Computed values

formula	symmetry	theory	remark	ε$_s$
SrZnC$_2$O$_6$	R$\bar{3}$	DFT-PBEsol	-	11.9
RbMgAgTe$_2$	I$\bar{4}$m2	SOGGA	-	11.3
AlBN$_2$	P3m1	DFT-PBEsol	-	10.3
NaLi$_2$Rh$_3$S$_6$	R$\bar{3}$	DFT-PBEsol	doubtful	18.0
KAg$_3$ZrS$_4$	P$\bar{4}$3m	DFT-PBEsol	-	6.3
Cs2K2CdAsP	R3m	DFT-PBEsol	doubtful	8.7
Na$_{10}$AsPO$_8$Te$_2$	P$\bar{4}$m2	DFT-PBEsol	-	7.1
Mg$_6$Se$_4$TeS	Cm	DFT-PBEsol	-	7.4